1. SiH(NMe2)3 adsorbed on amorphous SiO2 with 4.1 OH per nm², adsorbed without dissociation, 0.69/nm²: rev-vdW-DF2//r2SCAN+rVV10 (remark: the same calculation in r2SCAN+rVV10 missed its lab check; one small patch, and a learned potential made the glass; the surface is metastable, as it has a lower form) binding energy to the surface (negative if bound) -1.20 eV
2. initially clean amorphous InGaZnO4 with 3.4 O atoms per nm² each replaced by 2 Cl, removal of one surface atom as InCl3(g), cell area 1.16 nm²: RPBE//r2SCAN+rVV10 (remark: not checked against measurements; a rebuilt layer, which a real surface needn't reach; an upper bound; one patch of a glass that a learned potential made) removal energy of the most easily removed site found, with surface species providing any ligands 1.88 eV
3. isolated Sc atom on substrate-free 1H-TaS2 single layer with a through-thickness S divacancy, one S atom missing from each face at the same lateral site, adsorbed state, relaxed: rev-vdW-DF2 electrons lost by Sc according to Bader charge analysis 1.37 e, Hirshfeld-partitioned spin magnetization on Sc 0.02 μ_B, M_tot 0.61 μ_B, r_min(Sc–S) 2.41 Å, r_min(Sc–Ta) 2.89 Å
4. SiHCl(ads) → SiCl(ads) + H(ads) on Si-terminated Mo3Si(110): harmonic transition-state theory on r2SCAN+rVV10//rev-vdW-DF2 (remark: the same calculation in rev-vdW-DF2 missed its lab check on barriers) log10 of the forward rate constant in s⁻¹ at 200 °C 11.0, log10 of the forward rate constant in s⁻¹ at 300 °C 11.4, log10 of the forward rate constant in s⁻¹ at 400 °C 11.7
5. GaN (gallium(III) nitride), V_Ga-O_N pair, defect charge of -2: r²SCAN ⟨q_Bader⟩ over 3 Ga atoms at 2.4 Å from the defect centre 1.68 e, ⟨q_Bader⟩ over 3 N atoms at 2.7 Å from the defect centre -1.58 e, ⟨q_Bader⟩ over 3 Ga atoms at 3.3 Å from the defect centre 1.61 e, ⟨q_Bader⟩ over 2 N atoms at 3.7 Å from the defect centre -1.62 e, ⟨q_Bader⟩ over 2 Ga atoms at 3.8 Å from the defect centre 1.61 e, ⟨q_Bader⟩ over 2 N atoms at 3.9 Å from the defect centre -1.62 e
6. amorphous HfO2 with 6.7 OH per nm², surface O atom (bonded to 3 Hf; 3.9 Å below the adsorbate-free surface's top heavy atom) beside intact adsorbed Si(OEt)4, coverage 0.84 per nm²: r2SCAN+rVV10 (remark: one small patch, and a learned potential made the glass; a bond of the surface opens) shortest O–Hf bond 2.02 Å, longest O-Hf bond distance 2.12 Å
7. Au2InGa2 (P63/mmc), no grain boundaries, completely diffuse surface scattering, orientation average: r2SCAN + spin-orbit coupling + a Boltzmann size-effect model (remark: not checked against measurements; its bulk resistivity comes from a calculation that missed its lab check) thin-film resistivity at 295 K and 5 nm thickness 30.0 μΩ-cm, thin-film resistivity at 295 K and 10 nm thickness 22.7 μΩ-cm, thin-film resistivity at 295 K and 20 nm thickness 18.8 μΩ-cm, thin-film resistivity at 295 K and 50 nm thickness 16.5 μΩ-cm
8. amorphous InGaZnO_x (In/Ga/Zn molar ratio 2/3/1), Ga atom (neighbours O at 1.81, 1.83 and 1.90 Å; H at 1.59 Å; nearest metal Ga at 3.07 Å; 1.59 Å from the defect) at interstitial H (charge -1; as H on metal; nearest metals Ga at 1.6 Å, In at 2.2 Å, Ga at 3.0 Å, Zn at 3.0 Å and Ga at 3.3 Å): LAK on r2SCAN geometries (remark: such values missed their lab check; a learned potential made the glass; usually not the lowest form at this charge; includes a lasting rearrangement of the glass) quadrupole interaction constant C_Q of the ⁷¹Ga nucleus 12.3 MHz, η (EFG) 0.35
9. CoAl (cobalt aluminide) (Pm-3m), unsupported (100) film with a thickness of 0.71 nm, made, 5-layer slab, Al-terminated on both sides: r2SCAN on rescaled PBEsol geometries (remark: not checked against measurements) formation energy per atom relative to the bulk compound at 0 K (chemical potential of excess atoms taken from aluminum metal) 0.259 eV per atom, excess energy normalised by nominal surface area (T = 0 K, extra atoms referred to aluminum metal) 1.30 J m-2
10. gas-phase dissociation Ru(allyl)Br(CO)⁺ → Ru(allyl)Br⁺ + CO: ωB97M-V//ωB97X-D3(BJ) (remark: not checked against measurements; a ground state's spin is unsure) energy change on dissociation at 0 K 1.55 eV
11. gas-phase reaction Ga(NEt2)3 + HF → GaF(NEt2)2 + HNEt2: r2SCAN-D4//PBE0-D3(BJ) (remark: not checked against measurements) enthalpy of reaction at 298 K -68.4 kJ mol⁻¹
12. gas-phase dissociative ionization e⁻ + GaMe(OH) → Ga(OH) + CH3⁺ + 2 e⁻: ωB97M-V//ωB97X-D3(BJ) (remark: not checked against measurements) thermochemical onset at 0 K 10.59 eV
13. reaction H2O* + O* → 2 OH* on Si-terminated IrSi(011) (axes b < a < c): optB88-vdW//rev-vdW-DF2 (remark: the same calculation in rev-vdW-DF2 missed its lab check; the top lies below the separated reactants or products) E_act vs. separately adsorbed reactants -0.05 eV
14. single Ru_ad on Mo(110) + 0.5 ML O (2×1 adlayer in 3-fold hollows): r2SCAN+rVV10 (remark: the adatom is metastable, as it's lower once it enters or rearranges the surface) nearest-neighbor Mo distance at the lowest-energy site 2.23 Å, height above the topmost atom of the clean surface at the most stable adsorption site 0.57 Å, atoms-in-molecules (AIM) charge at the lowest-energy site -0.29 e, absolute value of the Hirshfeld-projected spin moment on the adatom, most stable site 0.00 μ_B
15. polar Pca2₁ phase of ZrO2 with 6.25 cat.% Ce, (111)-oriented film at -1% epitaxial strain, biaxial, one Zr30Ce2O64 special quasirandom structure, uniform switching through the Pbcm phase, oxygen ions passing through the cation planes: DFT-LDA (remark: the same calculation in r2SCAN+rVV10 missed its lab check; real films switch at far lower fields) intrinsic switching field from the maximum slope of the energy path, forward 15.1 MV/cm, intrinsic switching field from the maximum slope of the energy path, backward 14.8 MV/cm
16. Si(111) capped by a monolayer of H, one on each topmost Si, etch step (*Si)GeF3 + HF(g) + H2O(g) → *SiH + GeF4(g) + H2O(g) (HF breaking the last Ge-Si back bond, with H2O as the proton's relay), cell area 1.15 nm²: HSE06-D3(BJ)//r2SCAN+rVV10 (remark: r2SCAN+rVV10 missed its lab check on barriers) intrinsic barrier from the adsorbed state 2.13 eV, energy of the TS referenced to the separated reactants 1.26 eV, barrier for the reverse step, starting from the adsorbed products 1.41 eV
17. perovskite CaTiO3 with 1 Mg for Ca in 8 formula units, stress-free, space group Pm: r2SCAN+rVV10 (remark: not checked against measurements) computed band gap Eg 2.8 eV
18. Si32P4O74 supercell representing PSG with Si/P = 8, one CO molecule, at one supercell's bottleneck, with a closest C–O contact of 2.58 Å and its centre 2.24 Å from the nearest atom of the empty host: PBE0-D3(BJ) on r2SCAN+rVV10 geometries (remark: not checked against measurements; the glass is a bond-switching model; what the saddle joins is unconfirmed; the top is approximate, as no saddle converged) activation energy of permeability (peak of the lowest-barrier path across the glass, gas-phase reference) 0.78 eV, overall diffusion barrier along the optimal minimum-energy path (MEP) through the glass, referenced to the lowest-energy site 1.03 eV
19. bare (111) face of copper, reaction HfCpCl3 → Hf(C5H5)Cl2* + Cl* (HfCpCl3 = trichloro(cyclopentadienyl)hafnium) at a full inhibitor layer of acetylacetone (enol) (bound by Hacac → C5H7O2* + ½ H2; 2.7 per nm²), supercell area of 1.48 nm²: r2SCAN+rVV10 (remark: not checked against measurements; the inhibitors move aside, over an unknown barrier) adsorbed-product state energy with respect to the isolated reactants -0.51 eV
20. pristine am-Al2O3 surface, surface Al atom (bonded to 3 O, and to Cl of the adsorbate; 0.2 Å below the adsorbate-free surface's top heavy atom) beside intact adsorbed HfCl4, areal coverage of 0.90 per square nanometer: r2SCAN ΔSCF on r2SCAN+rVV10 geometries (remark: its lab check passed, but had no case like this; one small patch, and a learned potential made the glass; its calibration, in a metal, may not carry over; at best metastable, as a reacted form is lower) aluminum 2p3/2 ionisation energy referred to the adsorbate-free surface's vacuum level after calibration against a single measured line 80.06 eV
21. gas-phase dissociative ionization e⁻ + W(CO)5(NCMe) → W(CO)5 + MeCN⁺ + 2 e⁻, NCMe: acetonitrile: r2SCAN-D4//ωB97X-D3(BJ) (remark: not checked against measurements) thermochemical onset at 0 K 13.26 eV
22. reaction AlH2(hfac)* → AlH2* + hfac* on Al-terminated θ-CuAl2(001), hfac: hexafluoroacetylacetonate: harmonic transition-state theory on optB88-vdW//rev-vdW-DF2 (remark: the same calculation in rev-vdW-DF2 missed its lab check on barriers; DFT didn't follow the whole path) log10 of the forward rate constant in s⁻¹ at 200 °C 3.4, log10 of the forward rate constant in s⁻¹ at 300 °C 5.0, log10 of the forward rate constant in s⁻¹ at 400 °C 6.2, log₁₀ of the surface reaction probability per collision from the gas phase at 300 °C 0.0
23. O_i near the a-HfO2/a-InGaZnO4 interface, 1.4 Å from interface 1 in a-InGaZnO4, bonded to 1 O for q = +2 and to 1 Ga + 3 Zn for q = -2: TASK (remark: one site in one model; the glass itself may hold the carrier; includes a wider rearrangement of the stack; the defect moves or rebonds away from this site; not converged with the cell's size; the same calculation in HSE06 missed its lab check) trap energy ET − EV for the +2/0 transition, with respect to the a-InGaZnO4 valence band 0.51 eV
24. amorphous In-Ga-Zn oxide (In:Ga:Zn = 5:1:6), Ga atom (bonded to 4 O; to 5 O without the defect; 2.05 Å from the defect) at an O vacancy (charge +2; the missing O was bonded to 1 In, 1 Ga and 2 Zn; nearest metals Zn at 2.0 Å, Ga at 2.1 Å, In at 2.3 Å, Zn at 2.8 Å and Zn at 3.0 Å): HSE06 on r2SCAN geometries (remark: such values missed their lab check; a learned potential made the glass) quadrupole interaction constant C_Q of the ⁷¹Ga nucleus 28.0 MHz